Calculated properties

V2IrGa (space group Immm) / DFT (r2SCAN) / average interband ε₂ between 800 and 2500 nm: 37
C1 Ge3 Sm5 (space group P6₃/mcm) / DFT (r2SCAN) / average interband ε₂ between 800 and 2500 nm: 22